DFT results

Crystal; Symmetry; Method; ω_p [eV]; rms band velocity at the Fermi level [×10⁵ m/s]; ρ_0 × λ [×10⁻¹⁶ Ω m²]; Smallest intraband plasma frequency [eV]; Maximum Drude plasma frequency [eV]; Best-axis ρλ [×10⁻¹⁶ Ω m²]
Rb2Ta(IO3)6; R-3, rhombohedral; r2SCAN; 1.17; 1.90; 71.3; 0.78; 1.32; 56.5
Sc4Ir2Si; R-3m, rhombohedral; r2SCAN; 2.51; 3.27; 26.3; 2.42; 2.67; 22.1
Mg14ZrNi; P-6m2, hexagonal; r2SCAN; 3.60; 5.39; 23.1; 2.27; 4.10; 18.6
Y2MoRu5B2; P4/mbm, tetragonal; r2SCAN; 3.58; 3.74; 15.6; 2.86; 4.70; 9.26